DFT results

amorphous InGaZnO4 of low density (4.75 g/cm³), O atom (bonded to 2 In and 1 Ga; 2.64 Å from the defect) at interstitial H (charge -1; as H on metal; nearest metals Zn at 1.7 Å, In at 2.1 Å, Zn at 2.9 Å, In at 2.9 Å and Ga at 3.3 Å) | DFT (r2SCAN) (remark: not checked against measurements; a learned potential made the glass; usually not the lowest form at this charge; without the cell's charged background, about 0.2 eV higher per unit of positive charge; with the core hole its sign may differ) | initial-state ΔBE(O 1s) vs. the O mean in the defect-free film: 0.12 eV | ΔE_B(O 1s, initial state) with respect to the same site in the defect-free cell: -0.32 eV
amorphous Ga2O3, O atom (bonded to 3 Ga; 2.95 Å from the defect) at an O vacancy (charge 0; the missing O was bonded to 3 Ga; nearest metals Ga at 1.4 Å, Ga at 1.5 Å, Ga at 2.3 Å, Ga at 3.2 Å and Ga at 3.6 Å) | DFT (r2SCAN) (remark: not checked against measurements; a learned potential made the glass; with the core hole its sign may differ) | initial-state ΔBE(O 1s) vs. the O mean in the defect-free film: -0.20 eV | ΔE_B(O 1s, initial state) with respect to the same site in the defect-free cell: -0.30 eV
amorphous In-Ga-Zn oxide (In:Ga:Zn = 4:2:3), O atom (bonded to 1 In, 1 Ga and 1 Zn; 2.89 Å from the defect) at interstitial H (charge +1; as a hydroxyl; nearest metals Zn at 2.3 Å, Zn at 2.4 Å, Zn at 2.8 Å, In at 2.9 Å and Zn at 2.9 Å) | DFT (r2SCAN) (remark: not checked against measurements; a learned potential made the glass; without the cell's charged background, about 0.2 eV higher per unit of positive charge; with the core hole its sign may differ) | initial-state ΔBE(O 1s) vs. the O mean in the defect-free film: -0.12 eV | ΔE_B(O 1s, initial state) with respect to the same site in the defect-free cell: -0.17 eV
amorphous In-Zn-O with In:Zn = 1:3, O atom (bonded to 2 In and 2 Zn; 3.57 Å from the defect) at interstitial H (charge +1; as a hydroxyl; nearest metals Zn at 2.5 Å, In at 2.6 Å, Zn at 2.6 Å, Zn at 2.6 Å and Zn at 2.6 Å) | DFT (r2SCAN) (remark: not checked against measurements; a learned potential made the glass; without the cell's charged background, about 0.2 eV higher per unit of positive charge; with the core hole its sign may differ) | initial-state ΔBE(O 1s) vs. the O mean in the defect-free film: 0.23 eV | ΔE_B(O 1s, initial state) with respect to the same site in the defect-free cell: 0.09 eV
amorphous In-Ga-O with In:Ga = 1:5, O atom (bonded to 2 In and 1 Ga; 2.99 Å from the defect) at interstitial H (charge +1; as a hydroxyl; nearest metals Ga at 2.4 Å, Ga at 2.5 Å, In at 2.5 Å, Ga at 2.8 Å and Ga at 2.9 Å) | DFT (r2SCAN) (remark: not checked against measurements; a learned potential made the glass; without the cell's charged background, about 0.2 eV higher per unit of positive charge; with the core hole its sign may differ) | initial-state ΔBE(O 1s) vs. the O mean in the defect-free film: 0.06 eV | ΔE_B(O 1s, initial state) with respect to the same site in the defect-free cell: 0.15 eV
a-InGaZnO (In:Ga:Zn = 1:3:2), O atom (bonded to 1 In, 1 Ga and 2 Zn; 2.96 Å from the defect) at an O vacancy holding one H (charge +1; as H on metal; the missing O was bonded to 1 Ga and 3 Zn; nearest metals Ga at 1.7 Å, Zn at 2.1 Å, Zn at 2.1 Å, Zn at 2.3 Å and Ga at 3.0 Å) | DFT (r2SCAN) (remark: not checked against measurements; a learned potential made the glass; without the cell's charged background, about 0.2 eV higher per unit of positive charge; with the core hole its sign may differ) | initial-state ΔBE(O 1s) vs. the O mean in the defect-free film: -0.04 eV | ΔE_B(O 1s, initial state) with respect to the same site in the defect-free cell: 0.14 eV
amorphous Ga-Zn-O with Ga:Zn = 5:1, O atom (of a hydroxyl; neighbours Ga at 1.86 Å (which has 4 O), Ga at 1.90 Å (5 O); H at 0.983 Å; 0.98 Å from the defect) at interstitial H (charge +1; as a hydroxyl; nearest metals Ga at 2.4 Å, Ga at 2.6 Å, Ga at 2.6 Å, Ga at 2.8 Å and Ga at 3.4 Å) | DFT (r2SCAN) (remark: not checked against measurements; a learned potential made the glass; includes a lasting rearrangement of the glass; without the cell's charged background, about 0.2 eV higher per unit of positive charge; with the core hole its sign may differ) | initial-state ΔBE(O 1s) vs. the O mean in the defect-free film: 0.61 eV | ΔE_B(O 1s, initial state) with respect to the same site in the defect-free cell: 0.57 eV
a-InGaZnO (In:Ga:Zn = 4:1:1), O atom (bonded to 2 In, 1 Ga and 1 Zn; 2.98 Å from the defect) at interstitial H (charge -1; as H on metal; nearest metals Zn at 1.6 Å, In at 1.8 Å, In at 3.0 Å, Ga at 3.2 Å and In at 3.2 Å) | DFT (r2SCAN) (remark: not checked against measurements; a learned potential made the glass; usually not the lowest form at this charge; without the cell's charged background, about 0.2 eV higher per unit of positive charge; with the core hole its sign may differ) | initial-state ΔBE(O 1s) vs. the O mean in the defect-free film: -0.06 eV | ΔE_B(O 1s, initial state) with respect to the same site in the defect-free cell: -0.19 eV
a-InGaZnO (In:Ga:Zn = 2:1:3), O atom (bonded to 3 In and 1 Zn; 2.89 Å from the defect) at an O vacancy (charge +2; the missing O was bonded to 1 In, 1 Ga and 2 Zn; nearest metals Zn at 1.8 Å, In at 2.1 Å, Zn at 2.5 Å, Ga at 2.7 Å and Zn at 3.1 Å) | DFT (r2SCAN) (remark: not checked against measurements; a learned potential made the glass; includes a lasting rearrangement of the glass; without the cell's charged background, about 0.2 eV higher per unit of positive charge; with the core hole its sign may differ) | initial-state ΔBE(O 1s) vs. the O mean in the defect-free film: -0.19 eV | ΔE_B(O 1s, initial state) with respect to the same site in the defect-free cell: -0.06 eV
a-InGaZnO (In:Ga:Zn = 1:2:1), O atom (bonded to 2 Ga and 1 Zn; 2.84 Å from the defect) at an O vacancy (charge 0; the missing O was bonded to 1 In, 2 Ga and 1 Zn; nearest metals In at 1.4 Å, Ga at 1.8 Å, Zn at 2.5 Å, Ga at 2.5 Å and Ga at 3.5 Å) | DFT (r2SCAN) (remark: not checked against measurements; a learned potential made the glass; with the core hole its sign may differ) | initial-state ΔBE(O 1s) vs. the O mean in the defect-free film: 0.16 eV | ΔE_B(O 1s, initial state) with respect to the same site in the defect-free cell: 0.06 eV
a-InGaZnO (In:Ga:Zn = 2:1:2), O atom (bonded to 2 In and 1 Zn; 3.93 Å from the defect) at an O vacancy (charge 0; the missing O was bonded to 2 In and 2 Zn; nearest metals In at 2.0 Å, In at 2.2 Å, Zn at 2.6 Å, Zn at 3.1 Å and In at 3.7 Å) | DFT (r2SCAN) (remark: not checked against measurements; a learned potential made the glass; it may ionize in a larger cell; with the core hole its sign may differ) | initial-state ΔBE(O 1s) vs. the O mean in the defect-free film: -0.51 eV | ΔE_B(O 1s, initial state) with respect to the same site in the defect-free cell: 0.03 eV
SiO2/Si0.75Ge0.25(001) strained to Si, model's only O atom bonded to one H and one Si in the amorphous SiO2 in a stack | PBEsol on HSE06 geometries (remark: atoms' shifts narrowly missed their lab check; one small model of the interface; the alloy is an ordered stand-in) | initial-state O 1s BE shift vs. the mean BE inside a-SiO2: -0.58 eV
amorphous In-Ga oxide (In:Ga = 2:1), O atom (bonded to 2 In and 1 Ga; 3.54 Å from the defect) at an O vacancy (charge 0; the missing O was bonded to 1 In and 2 Ga; nearest metals Ga at 2.0 Å, In at 2.1 Å, Ga at 2.3 Å, In at 2.4 Å and In at 3.2 Å) | DFT (r2SCAN) (remark: not checked against measurements; a learned potential made the glass; with the core hole its sign may differ) | initial-state ΔBE(O 1s) vs. the O mean in the defect-free film: -0.11 eV | ΔE_B(O 1s, initial state) with respect to the same site in the defect-free cell: -0.18 eV
amorphous In-Ga-Zn oxide (In:Ga:Zn = 3:1:1), O atom (bonded to 3 In; 2.83 Å from the defect) at an O vacancy holding one H (charge +1; as H on metal; the missing O was bonded to 2 In, 1 Ga and 1 Zn; nearest metals Ga at 1.9 Å, In at 2.4 Å, In at 2.5 Å, Zn at 2.6 Å and In at 3.4 Å) | DFT (r2SCAN) (remark: not checked against measurements; a learned potential made the glass; without the cell's charged background, about 0.2 eV higher per unit of positive charge; with the core hole its sign may differ) | initial-state ΔBE(O 1s) vs. the O mean in the defect-free film: -0.16 eV | ΔE_B(O 1s, initial state) with respect to the same site in the defect-free cell: 0.33 eV
amorphous In-Ga oxide (In:Ga = 3:1), interstitial H (charge -1) | DFT (r2SCAN) (remark: not checked against measurements; a learned potential made the glass; without the cell's charged background, about 0.2 eV higher per unit of positive charge; with the core hole its sign may differ; some sites aren't minima in HSE06; some sites include a lasting rearrangement of the glass; most sites probably have a lower form) | mean of 16 per-site averages of the initial-state O 1s XPS binding energy shift for oxygen within 4 Å of the defect, with respect to the same atoms in its absence: -0.11 eV | minimum over 16 defect sites of the mean initial-state O 1s core-level binding-energy shift of O atoms within 4 Å of the defect, relative to the same atoms without the defect: -0.23 eV | maximum over 16 defect sites of the mean initial-state O 1s core-level binding-energy shift of O atoms within 4 Å of the defect, relative to the same atoms without the defect: 0.07 eV
a-InGaZnO (In:Ga:Zn = 1:1:2), O atom (neighbours Zn at 2.02 Å (which has 4 O), In at 2.15 Å (5 O), In at 2.15 Å (6 O), In at 2.17 Å (5 O)), defect-free, quenched sample 2 | DFT (r2SCAN) (remark: not checked against measurements; a learned potential made the glass) | initial-state ΔBE(O 1s) vs. the O mean in the defect-free film: 0.33 eV
a-InGaZnO (In:Ga:Zn = 5:1:6), O atom (bonded to 3 In and 1 Zn; 1.64 Å from the defect) at interstitial H (charge -1; as a hydroxyl; nearest metals In at 2.5 Å, In at 2.6 Å, Zn at 2.6 Å, Zn at 2.7 Å and In at 2.9 Å) | DFT (r2SCAN) (remark: not checked against measurements; a learned potential made the glass; it may ionize in a larger cell; metals trap two of the electrons, and in HSE06 such forms are almost never as stable as charge +1; includes a lasting rearrangement of the glass; without the cell's charged background, about 0.2 eV higher per unit of positive charge; with the core hole its sign may differ) | initial-state ΔBE(O 1s) vs. the O mean in the defect-free film: 0.02 eV | ΔE_B(O 1s, initial state) with respect to the same site in the defect-free cell: 0.21 eV
amorphous Ga-Zn-O with Ga:Zn = 1:5, O atom (bonded to 1 Ga and 3 Zn; 3.35 Å from the defect) at an O vacancy holding two H (charge 0; as two H on metals; the missing O was bonded to 2 Ga and 1 Zn; nearest metals Ga at 1.7 Å, Zn at 1.9 Å, Ga at 2.9 Å, Zn at 3.4 Å and Zn at 3.6 Å) | DFT (r2SCAN) (remark: not checked against measurements; a learned potential made the glass; includes a lasting rearrangement of the glass; with the core hole its sign may differ) | initial-state ΔBE(O 1s) vs. the O mean in the defect-free film: 0.30 eV | ΔE_B(O 1s, initial state) with respect to the same site in the defect-free cell: 0.06 eV
a-InGaZnO (In:Ga:Zn = 1:1:4), O atom (bonded to 1 In, 1 Ga and 1 Zn; 3.88 Å from the defect) at interstitial H (charge +1; as a hydroxyl; nearest metals Ga at 2.5 Å, Zn at 2.5 Å, Zn at 2.5 Å, Zn at 2.6 Å and Zn at 2.9 Å) | DFT (r2SCAN) (remark: not checked against measurements; a learned potential made the glass; without the cell's charged background, about 0.2 eV higher per unit of positive charge; with the core hole its sign may differ) | initial-state ΔBE(O 1s) vs. the O mean in the defect-free film: -0.23 eV | ΔE_B(O 1s, initial state) with respect to the same site in the defect-free cell: 0.13 eV
a-InGaZnO (In:Ga:Zn = 3:2:1), O atom (bonded to 2 Ga and 2 Zn; 2.93 Å from the defect) at interstitial H (charge -1; as a hydroxyl; nearest metals Ga at 2.3 Å, Zn at 2.5 Å, Ga at 2.6 Å, In at 2.8 Å and In at 2.8 Å) | DFT (r2SCAN) (remark: not checked against measurements; a learned potential made the glass; metals trap two of the electrons, and in HSE06 such forms are almost never as stable as charge +1; includes a lasting rearrangement of the glass; without the cell's charged background, about 0.2 eV higher per unit of positive charge; with the core hole its sign may differ) | initial-state ΔBE(O 1s) vs. the O mean in the defect-free film: 0.43 eV | ΔE_B(O 1s, initial state) with respect to the same site in the defect-free cell: 0.02 eV
amorphous In-Ga-O with In:Ga = 1:2, O atom (of a hydroxyl; neighbours Ga at 1.87 Å (which has 5 O), In at 2.18 Å (6 O); H at 0.984 Å; 0.98 Å from the defect) at interstitial H (charge +1; as a hydroxyl; nearest metals Ga at 2.5 Å, Ga at 2.6 Å, In at 2.7 Å, Ga at 2.7 Å and In at 2.9 Å) | DFT (r2SCAN) (remark: not checked against measurements; a learned potential made the glass; includes a lasting rearrangement of the glass; without the cell's charged background, about 0.2 eV higher per unit of positive charge; with the core hole its sign may differ) | initial-state ΔBE(O 1s) vs. the O mean in the defect-free film: 0.38 eV | ΔE_B(O 1s, initial state) with respect to the same site in the defect-free cell: 0.22 eV
amorphous Ga-Zn-O with Ga:Zn = 1:1, O atom (bonded to 1 Ga and 2 Zn; 1.73 Å from the defect) at interstitial H (charge +1; as a hydroxyl; nearest metals Ga at 2.4 Å, Ga at 2.6 Å, Zn at 2.6 Å, Zn at 2.6 Å and Zn at 2.6 Å) | DFT (r2SCAN) (remark: not checked against measurements; a learned potential made the glass; includes a lasting rearrangement of the glass; without the cell's charged background, about 0.2 eV higher per unit of positive charge; with the core hole its sign may differ) | initial-state ΔBE(O 1s) vs. the O mean in the defect-free film: 0.22 eV | ΔE_B(O 1s, initial state) with respect to the same site in the defect-free cell: 0.54 eV
amorphous In-Zn-O with In:Zn = 5:1, O atom (neighbours Zn at 2.01 Å (which has 5 O), In at 2.17 Å (5 O), In at 2.23 Å (6 O), In at 2.31 Å (6 O); 3.99 Å from the defect) at interstitial H (charge -1; as H on metal; nearest metals In at 2.0 Å, In at 2.0 Å, In at 2.7 Å, In at 3.1 Å and In at 3.2 Å) | DFT (r2SCAN) (remark: not checked against measurements; a learned potential made the glass; usually not the lowest form at this charge; includes a lasting rearrangement of the glass; without the cell's charged background, about 0.2 eV higher per unit of positive charge; with the core hole its sign may differ) | initial-state ΔBE(O 1s) vs. the O mean in the defect-free film: -0.40 eV | ΔE_B(O 1s, initial state) with respect to the same site in the defect-free cell: 0.25 eV
amorphous In2O3 (a-In2O3), O atom (bonded to 3 In; 3.12 Å from the defect) at an O vacancy (charge +2; the missing O was bonded to 4 In; nearest metals In at 2.2 Å, In at 2.3 Å, In at 2.3 Å, In at 2.7 Å and In at 3.6 Å) | DFT (r2SCAN) (remark: not checked against measurements; a learned potential made the glass; includes a lasting rearrangement of the glass; without the cell's charged background, about 0.2 eV higher per unit of positive charge; with the core hole its sign may differ) | initial-state ΔBE(O 1s) vs. the O mean in the defect-free film: 0.12 eV | ΔE_B(O 1s, initial state) with respect to the same site in the defect-free cell: -0.11 eV